Computed values

| compound | system | method | remark | result |
|---|---|---|---|---|
| amorphous SiO2 surface with an OH density of 4.1 nm⁻² | reaction O-H* + Hf(MeCp)2Me2 → O-Hf(MeCp)2Me* + CH4 (Hf(MeCp)2Me2 = dimethylbis(methylcyclopentadienyl)hafnium) at a full inhibitor layer of (dimethylamino)trimethylsilane (bound by SiMe3(NMe2) + H* → SiC3H9* + C2H7N; 2.8 per nm²), less one molecule per cell,, supercell area 1.45 nm², p_gas = 10 Pa | transition-state theory on rev-vdW-DF2//r²SCAN+rVV10 | not checked against measurements; one patch of a glass that a learned potential made; the slab has a lower form; with estimated vibrations | Arrhenius activation energy at 250 °C, relative to the adsorbed state 1.13 eV; log10 of the surface reaction rate constant relative to the adsorbed state, k in s⁻¹, T = 250 °C 1.4; log10 of the reverse rate constant in s⁻¹ at 250 °C -4.9; log10 of the reaction probability at 250 °C -10.4 |
| β-Si3N4(0001) with 6.0 OH and 6.0 NH per nm² | reaction O-H* + MoO2(acac)2 → O-MoO2(acac)* + Hacac (MoO2(acac)2 = bis(acetylacetonato)dioxomolybdenum), 1.50 nm² cell, gas at 10 Pa | transition-state theory on optB88-vdW//r²SCAN+rVV10 | r2SCAN+rVV10 missed its lab check on sticking probabilities; the slab has a lower form | Arrhenius activation energy at 250 °C, relative to the adsorbed state 0.64 eV; log10 of the surface reaction rate constant relative to the adsorbed state, k in s⁻¹, T = 250 °C 6.4; log10 of the reverse rate constant in s⁻¹ at 250 °C 9.1; log10 of the reaction probability at 250 °C 0.0 |
| amorphous Al2O3 surface with an OH density of 7.2 nm⁻² | reaction [C4H9O3P]H* + MoCl5 → [C4H9O3P]MoCl4* + HCl at a full inhibitor layer of butylphosphonic acid (bound by BuPO3H2 + OH* → PC4H10O3* + H2O; 5.4 per nm²), less one molecule per cell,, supercell area 1.11 nm², p_gas = 10 Pa | transition-state theory on optB88-vdW//r²SCAN+rVV10 | not checked against measurements; from a constrained structure, not a true saddle; one patch of a glass that a learned potential made; the reference layer relaxed to a lower form; the slab has a lower form; the true top may be higher; with estimated vibrations | Arrhenius activation energy at 400 °C, relative to the adsorbed state 0.65 eV; log10 of the surface reaction rate constant relative to the adsorbed state, k in s⁻¹, T = 400 °C 8.3; log10 of the reaction probability at 400 °C -0.7 |
| pristine W(110) | reaction [C2H3O2]* + AlMe2(OiPr) → Me* + [C2H3O2]AlMe(OiPr)* (AlMe2(OiPr) = isopropoxodimethylaluminium) at a full inhibitor layer of acetic acid (bound by AcOH → C2H3O2* + ½ H2; 7.4 per nm²), supercell area 1.48 nm², p_gas = 10 Pa | transition-state theory on optB88-vdW//r²SCAN+rVV10 | not checked against measurements; a higher saddle may lie on the way; from a constrained structure, not a true saddle; with estimated vibrations | Arrhenius activation energy at 250 °C, relative to the adsorbed state 2.09 eV; log10 of the surface reaction rate constant relative to the adsorbed state, k in s⁻¹, T = 250 °C -7.0; log10 of the reverse rate constant in s⁻¹ at 250 °C 10.9; log10 of the forward rate per site in s⁻¹ at 250 °C, ignoring the reverse reaction -8.2 |
| pristine Ru(0001) | reaction [CH2O3S]H* + RuO4 → [CH2O3S]ORuO2(OH)* at a full inhibitor layer of methanesulfonic acid (bound by MeSO3H → CH3SO3* + ½ H2; 5.7 per nm²), supercell area 1.57 nm², p_gas = 10 Pa | transition-state theory on rev-vdW-DF2//r²SCAN+rVV10 | not checked against measurements; each molecule is taken to wait as the bound ion; the adsorbed precursor is ionized, so this holds only at about one per cell; with estimated vibrations | Arrhenius activation energy at 250 °C, relative to the adsorbed state 1.44 eV; log10 of the surface reaction rate constant relative to the adsorbed state, k in s⁻¹, T = 250 °C -2.5 |
| amorphous HfO2 with 6.7 OH per nm² | reaction [C4H9S]* + HfCp(NMe2)3 → NMe2* + [C4H9S]Hf(C5H5)(NMe2)2 (HfCp(NMe2)3 = (cyclopentadienyl)tris(dimethylamido)hafnium) at a full inhibitor layer of butanethiol (bound by BuSH + OH* → C4H9S* + H2O; 3.3 per nm²), 1.19 nm² cell, gas at 10 Pa | transition-state theory on r²SCAN+rVV10 | not checked against measurements; from a constrained structure, not a true saddle; one patch of a glass that a learned potential made; with estimated vibrations | Arrhenius activation energy at 250 °C, relative to the adsorbed state 1.38 eV; log10(A / s⁻¹) for the reaction from the adsorbed state at 250 °C 11.7; log10 of the surface reaction rate constant relative to the adsorbed state, k in s⁻¹, T = 250 °C -1.6; log10 of the reverse rate constant in s⁻¹ at 250 °C 3.9; log10 of the reaction probability at 250 °C -13.6 |